DFT results

an O vacancy in amorphous InGaZnO4 of low density (5.24 g/cm³) (168-atom sample no. 3) was studied in HSE06 + transition-state theory with r2SCAN prefactors (remark: a learned potential made the glass; not checked against measurements; corrected for the glass's own relaxation), where its log₁₀ D_eff (cm² s⁻¹) at 100 °C, accounting for trapping in charge state 0, with the Fermi level at the conduction-band minimum equals -22.4, its log₁₀ D_eff (cm² s⁻¹) at 200 °C, accounting for trapping in charge state 0, with the Fermi level at the conduction-band minimum equals -17.6, its log₁₀ D_eff (cm² s⁻¹) at 300 °C, accounting for trapping in charge state 0, with the Fermi level at the conduction-band minimum equals -14.6 and its log₁₀ D_eff (cm² s⁻¹) at 400 °C, accounting for trapping in charge state 0, with the Fermi level at the conduction-band minimum equals -12.5.